First-principles data

tetragonal CdBe₄Te₅ in I-4, carriers: holes by HSE06 with spin-orbit coupling where it matters, averaged at 300 K, over all directions → HSE06 mean hole effective mass m_h* 0.44 m_0
tetragonal LiErTe₂(1 1 0) surface in P-42₁m by RPBE → RPBE adsorption energy of C 4.96 eV